Computed values

crystal, symmetry, system, theory, remark, result
I₂N₂S, "P2₁/c, monoclinic", -, HSE06+D3(BJ), -, theoretical bandgap 2.7 eV
Co₃Si, "Pm3̄m, cubic", "neutral missing Si atom (v_Si), 32-atom cell", HSE06, doubtful, cell spin magnetic moment 43.37 Bohr magnetons
TaIrNi4, F-43m, -, MS-PBEl, -, formation energy per atom -0.3 eV per atom
In₃IrRh₂, "Cmmm, orthorhombic", "(010) surface plane, 13.1 Å film", HSE06, -, theoretical bandgap 0.0 eV
hexagonal zirconium monoxide, -, -, PBEsol, -, formation energy per atom -2.8 eV per atom
S₈VZr₃, "R3̄m, rhombohedral", "2D slab, 1 layer", HSE06+D3(BJ), doubtful, electron affinity 5.7 eV
Al₃Cu₄Ir₃, "P2/m, monoclinic", -, PET-OMat-S (machine-learned potential), -, bulk modulus B0 151 GPa
CdO₂Zn, "P2, monoclinic", "In-for-Cd substitution (In_Cd) (site 2 of 2), 1 in 6", r2SCAN, -, lattice parameter a 4.847 Å; b-axis lattice constant 4.881 Å; length of lattice vector c 7.512 Å; average nearest-neighbor distance at the 4-coordinate dopant site 2.111 Å; change in cell volume per atom 0.414 %
C₂MoTa₂V, "P3m1, trigonal", "neutral interstitial C (Cᵢ), 24-atom cell, from the pure elements", r2SCAN+SOC, doubtful: it includes the strain energy of another functional's geometry, formation energy -0.2 eV
AuTiZr₂, "P4/mmm, tetragonal", "(110) surface plane, 6.6 Å film", BEEF-vdW, doubtful: it includes the strain energy of another functional's geometry, γ_surf 1.6 J m-2
GaNbO₆Sr₂, "I4/m, tetragonal", "(100) surface plane, 11.1 Å film", r2SCAN, -, γ_surf 1.4 J m-2
Ti2RhNiSb2, R3m, -, PET-OMat-S (machine-learned potential), -, bulk modulus B0 127 GPa
Pd2NiSn4, R-3m, "(11-20) surface, 10.5 Å film", PBEsol, -, WF 4.5 eV
Ba₃NiO₄, "R3̄c, rhombohedral", -, AM05, -, highest spin moment of any atom 1.243 Bohr magnetons
24R-silicon carbide, "R3m, rhombohedral", "Li-for-Si substitution (Li_Si) (site 4 of 8), 12.5% Li", LDA, "doubtful: the moment doesn't fit the electron count, so bands are partly filled on this k-mesh", cell spin magnetic moment 0.527 Bohr magnetons; highest spin moment of any atom 0.216 Bohr magnetons
CrMn₃V₄, "P4/mmm, tetragonal", "(110) surface plane, 10.1 Å film", HSE06, -, WF 4.9 eV
cubic calcium hexafluorozirconate, -, "(001) surface plane, 8.5 Å film", HISS, -, theoretical Eg (direct) 10.27 eV
Ge₂I₈KRb₃, "Amm2, orthorhombic", -, r2SCAN, -, CBM effective mass 0.15 m0
Sr2RuGa3, P63/mmc, -, BEEF-vdW, -, mean density of states in a window of roughly ±0.4 eV centred on EF 0.592 states/eV per atom
Ag₂Ga₂SSe₃, "C2, monoclinic", "(100) surface plane, 16.3 Å film", PBEsol, -, electron affinity 5.0 eV
Sc3Rh2, -, "(0001) film, about 11 Å thick, with Zr for the outermost Sc", PBEsol, -, WF 2.8 eV
Mg2InGa, P4/mmm, "Zn substituting for In, 25% Zn", v2-sregTM, -, mean density of states in a window of roughly ±0.4 eV centred on EF 0.342 states/eV per atom
AlCuLaSi₂, "I4̄m2, tetragonal", "(100) surface plane, 8.1 Å film", r2SCAN, -, WF 3.8 eV
Au₃Si₂Sr, "C2/m, monoclinic", "(100) surface plane, 14.6 Å film", HISS, doubtful, mean density of states in a window of roughly ±0.2 eV centred on EF 0.210 states/eV per atom
TiNbCN, P4mm, "neutral Ti vacancy (next to 5 C and 1 N), 32-atom cell, from the pure elements", PET-OMat-S (machine-learned potential), -, formation energy 4.6 eV
Al₂MnPt₃, "P4/mmm, tetragonal", "Ni-for-Pt substitution (Ni_Pt) (next to 8 Al and 4 Pt), 1 in 12", PBEsol, -, ΔE_sub 0.6 eV
AgBO₄Zn₂, "I4̄2m, tetragonal", "(100) surface plane, 7.1 Å film", PBEsol, -, ionization energy 6.5 eV
Al5AsTe4, Immm, -, r2SCAN, -, formation energy per atom -0.2 eV per atom
Ca2Ag4ZnAl3, P-4m2, "Au substituting for Ag (site 3 of 3), 1 in 16", HSE06, -, mean density of states in a window of roughly ±0.4 eV centred on EF 0.437 states/eV per atom
BaCdO₂, "Pnma, orthorhombic", "(001) surface plane, 6.0 Å film", PBEsol, -, ionization energy 5.4 eV
PbSSnTe, "P2₁/m, monoclinic", -, r2SCAN, -, atomic volume 30 Å³/atom
Ag₂Au₃, "P4/m, tetragonal", "neutral interstitial Ag (Agᵢ), 30-atom cell", HSE06, -, mean density of states in a window of roughly ±0.4 eV centred on EF 0.223 states/eV per atom